r2SCAN gives tetragonal TiNbRu2 (P4/mmm, tetragonal) (remark: doubtful) an electronic density of states near the Fermi level (within about 0.4 eV) of 0.760 states/eV per atom.
r2SCAN+rVV10 gives a neutral interstitial hydrogen atom in orthorhombic MgCuAl2 (Cmcm, orthorhombic) (32-atom supercell) an electronic density of states near the Fermi level (within about 0.4 eV) of 0.240 states/eV per atom.
optB88-vdW gives titanium-site tungsten in hexagonal HfTiN2 (P-6m2, hexagonal) (on 1 of 9 sublattice sites) an electronic density of states near the Fermi level (within about 0.4 eV) of 0.308 states/eV per atom.
rev-vdW-DF2 gives MoNiP (P-62m) an electronic density of states near the Fermi level (within about 0.4 eV) of 0.651 states/eV per atom.
vdW-DF2 gives a neutral F interstitial in WZrSb2Cl2 (P-6m2) (24-atom cell) an electronic density of states near the Fermi level (within about 0.4 eV) of 0.461 states/eV per atom.
PBE+D3 gives a neutral missing copper atom (5-fold site) in tetragonal SrCu2Sb2 (P4/nmm, tetragonal) (30-atom supercell) an electronic density of states near the Fermi level (within about 0.4 eV) of 0.328 states/eV per atom.
optB88-vdW predicts that sulfur-site chlorine (site 1 of 4) in hexagonal W3ZrS8 (P-6m2, hexagonal) (on 1 of 24 sublattice sites) has an electronic density of states near the Fermi level (within about 0.4 eV) of 0.185 states/eV per atom.
rev-vdW-DF2 predicts that rhombohedral TaMoS2Se2 (R3m, rhombohedral) (remark: doubtful) has an electronic density of states near the Fermi level (within about 0.4 eV) of 0.352 states/eV per atom.